Calculated properties

Cs2CaMgAs2 (P-4m2)
functional: PBEsol
polycrystalline shear modulus in the Voigt-Reuss-Hill approximation: 13.95 GPa
E_Hill: 34.71 GPa
elastic stiffness c11: 49.50 GPa
elastic stiffness c12: 12.01 GPa
elastic stiffness c13: 13.46 GPa

Nb4Pt (Fmmm)
functional: PBEsol
density of electronic states g(E) within roughly 0.4 eV on either side of the Fermi level: 0.996 states/eV per atom

beta-CoGa
functional: HISS
density of electronic states g(E) within roughly 0.2 eV on either side of the Fermi level: 0.246 states/eV per atom
avg. Fermi velocity v_F: 4.177 10⁵ m/s

Ac4N2Se2O (Cm)
functional: PBEsol
mean interatomic distance between oxygen and its 5 nearest neighbouring atoms: 2.926 angstrom
mean interatomic distance between selenium and its 5 nearest neighbouring atoms: 3.256 angstrom

NiPtSb2 (P-3m1, No. 164)
functional: SevenNet-0 (machine-learned potential)
average volume per atom: 19.8 Å³/atom

Cd3Zn2STe4 (R3m, No. 160)
functional: Stillinger-Weber (force field)
average volume per atom: 29.8 Å³/atom

B3AlN3As (Cm, No. 8)
functional: N12
heat of formation: -0.54 eV atom⁻¹

ZrSe2Cl2 (P-1, No. 2)
functional: rVV10
remark: without LO-TO splitting
highest phonon wavenumber at q = 0 (without LO–TO splitting): 303 cm-1

VW (Fd-3m, No. 227)
functional: PBEsol
computed electronic band gap: 0.00 eV

Ti2Co (I4/mmm, No. 139), under 2 GPa
functional: HISS
computed electronic band gap: 0.00 eV
lab value: Ti2Co (Fd-3m) at ambient pressure: band gap 0 eV (a metal, no gap)

Cs4TlBr5 (I4, No. 79), under biaxial strain of +0.5% in the (001) plane
functional: HSE06
computed min. direct gap: 4.877 eV

HfNi2P2 (I4/mmm, No. 139)
functional: r2SCAN
heat of formation: -0.80 eV atom⁻¹

Co2AlGe2 (P-3m1, No. 164)
functional: PBEsol
heat of formation: -0.36 eV atom⁻¹

Sn5SSe3Te (R3m, No. 160), under uniaxial strain of -0.75% in the [0001] direction
functional: HISS
remark: doubtful: the k-points may have missed a band edge, or a crossing of bands
computed electronic band gap: 0.42 eV

BiIn3Se6 (Pm, No. 6), keeping the BiSb3Se6 lattice
functional: r2SCAN+D3(BJ)
wavenumber of the lowest-lying optical phonon at the Brillouin zone centre (negative if imaginary): 27.39 cm-1

In2Te (P-3m1)
functional: HSE06
computed electronic band gap: 0.00 eV